With r2SCAN+rVV10, we obtain for intermetallic Cr2Ir (Fd-3m, no. 227) an electronic DOS in a window of about ±0.2 eV centered on the Fermi energy of 0.680 states/eV per atom.
With r²SCAN, we obtain for the magnesium hafnium nitride MgHfN2 (P3m1, no. 156) a heat of formation of -1.57 eV atom⁻¹.